Computed values

Ga2S2Se (space group P-3m1), on the lattice of Sc2S2Se by PBE+D3(BJ) -> mean distance between the gallium site and the 4 closest atoms 2.434 Å
ZnGa6SiN8 (space group Pm) by GGA-PBEsol -> mean distance between the gallium site and the 4 closest atoms 1.941 Å
ordered GaSe<sub>0.625</sub>S<sub>0.375</sub> (space group Cm) by r2SCAN+D3(BJ) -> mean distance between the gallium site and the 4 closest atoms 2.414 Å
GaBiO<sub>2</sub>Te (space group I4mm), same cell size and shape as ScBiO<sub>2</sub>Te by GGA-PBE (remark: doubtful) -> mean distance between the gallium site and the 4 closest atoms 2.093 Å
InGa5N6 (space group Cm) by r²SCAN -> mean distance between the gallium site and the 4 closest atoms 1.964 Å
ordered Ga<sub>0.75</sub>Al<sub>0.25</sub>N (space group Cm) by r²SCAN -> mean distance between the gallium site and the 4 closest atoms 1.948 Å